Q: What does r2SCAN+rVV10 give for the reaction SbH3(g) → SbH2* + H* (dissociative adsorption; SbH2 goes to the In atom and H to the As atom) at two bonded surface atoms (bare In and bare As) on bare InAs(110) (1.57 nm² cell)?
A: The Bader charge of reacting As (TS) is -0.59 e, the Bader charge of reacting In (TS) is 0.77 e, the Bader charge of reacting Sb (TS) is 0.58 e and the Bader charge of reacting H (TS) is -0.18 e.

Task: estimate the r2SCAN+rVV10 result for the reaction C2H5* + H* → C2H6(g) (recombinative desorption) at two bonded surface atoms (Al-C2H5 and As-H) on otherwise clean AlAs(110) (1.36 nm² cell).
Answer: Bader charge of reacting As (TS) -1.44 e, Bader charge of reacting Al (TS) 2.14 e, Bader charge of reacting H (TS) -0.15 e and Bader charge of reacting C (TS) -0.57 e